| Compound | System | Method | d_C-La (new bond, product) [angstrom] |
|---|---|---|---|
| LaCl₃(101̄0) facet | ligand transfer Cl* + Zn(C2H5)2 → C2H5* + ZnCl(C2H5), which hands C2H5 to a top La atom (originally bonded to 8 Cl), in-plane supercell area: 1.96 nm2 | r2SCAN+rVV10 | 2.66 |